Simulation summary

We ran RPBE on the Zr vacancy on Al-terminated D023 Al3Zr(103) (ideal cut, lowest-energy termination) (remark: not checked against measurements; its lowest form is Al vacancy plus Al on Zr's site; this ideal face wouldn't be stable in equilibrium) and found that its 300 °C effective formation energy referred to the bulk crystal at stoichiometry is 0.53 eV.
When the Au adatom on Al/Au-terminated P21/m AuAl(10-1) (ideal cut, lowest-energy termination, cell with β = 92°) is calculated with DFT-PBEsol (remark: not checked against measurements; may depend on the cell's size; this ideal face wouldn't be stable in equilibrium), the 300 °C effective formation energy referred to the bulk crystal at stoichiometry is 0.08 eV.
We ran DFT-PBEsol on the Rh adatom on Si-terminated B20 RhSi(111) (ideal cut, lowest-energy termination) (remark: not checked against measurements; this ideal face wouldn't be stable in equilibrium) and found that its 300 °C effective formation energy referred to the bulk crystal at stoichiometry is 0.07 eV.
When V_Al on the Al/Ni-terminated (211) surface of CsCl-type NiAl (ideal bulk termination) is calculated with RPBE (remark: not checked against measurements), the 300 °C effective formation energy referred to the bulk crystal at stoichiometry is 0.50 eV.
When the Al vacancy on Al-terminated θ-CuAl2(001) (non-reconstructed surface, lowest-γ termination) is calculated with DFT-r2SCAN (remark: not checked against measurements), the 300 °C effective formation energy referred to the bulk crystal at stoichiometry is 0.72 eV.
When the Sc adatom on Al-terminated L12 Al3Sc(210) (non-reconstructed surface, lowest-γ termination) is calculated with RPBE (remark: not checked against measurements; uses lower magnetic states in which it wasn't relaxed; this ideal face wouldn't be stable in equilibrium), the 300 °C effective formation energy referred to the bulk crystal at stoichiometry is -0.05 eV.
When the Si vacancy on Si-terminated fluorite CoSi2(111) (non-reconstructed surface, lowest-γ termination) is calculated with RPBE (remark: not checked against measurements; this ideal face wouldn't be stable in equilibrium), the 300 °C effective formation energy referred to the bulk crystal at stoichiometry is 1.12 eV.
When the Al vacancy on Al/Pt-terminated fluorite PtAl2(110) (ideal bulk termination) is calculated with DFT-PBEsol (remark: not checked against measurements; this ideal face wouldn't be stable in equilibrium), the 300 °C effective formation energy referred to the bulk crystal at stoichiometry is 1.16 eV.
When silicon-on-nickel-site plus nickel monovacancy pair in dinickel silicide in Pnma is calculated with DFT-r2SCAN (remark: this method missed its lab check on diffusion in compounds), the effective defect formation energy in the stoichiometric compound at 300 °C is 3.07 eV.
When Si vacancy in NiSi in Pnma is calculated with RPBE (remark: the same calculation in r2SCAN missed its lab check on diffusion in compounds), the effective defect formation energy in the stoichiometric compound at 300 °C is 1.26 eV.
We ran DFT-r2SCAN on the Al adatom on Al/Mo-terminated A15 Mo3Al(100) (non-reconstructed surface, lowest-γ termination) (remark: not checked against measurements; may include the magnetism of the slab's underside; uses lower magnetic states in which it wasn't relaxed; this ideal face wouldn't be stable in equilibrium) and found that its 300 °C effective formation energy referred to the bulk crystal at stoichiometry is -0.28 eV.
We ran DFT-PBEsol on a Si monovacancy in zirconium monosilicide in Cmcm (remark: the same calculation in r2SCAN missed its lab check on diffusion in compounds) and found that its effective defect formation energy in the stoichiometric compound at 300 °C is 2.44 eV.